Calculated properties

## zincite (OZn), Pt substituting for Zn, charge -1, spin 1/2, about Cs symmetry, nucleus: Zn with 4 O at 1.96 to 1.97 Å, 5.02 Å from the atom with the most spin
HSE06 results
eQV_zz/h (⁶⁷Zn): 0.76 MHz
η: 0.81
spin-up minus spin-down electron count in the atom's Voronoi cell: 0.005 electrons
PAW-sphere s spin population of the atom: 0.002 electrons
PAW-sphere p spin population of the atom: 0.002 electrons
d-orbital spin population in the atom's PAW sphere: 0.001 electrons

## monoclinic GaInO₄Zn (space group #10), W substituting for Ga, Ga and Zn ordered in rows, charge +2, spin 1/2, about Cs symmetry, nucleus: Zn with 4 O at 1.92 to 2.06 Å, 3.3 Å from the atom with the most spin, mean of 2 alike
r2SCAN on HSE06 geometries results
remark: sensitive to the k-mesh
eQV_zz/h (⁶⁷Zn): 14.1 MHz
spin-up minus spin-down electron count in the atom's Voronoi cell: 0.001 electrons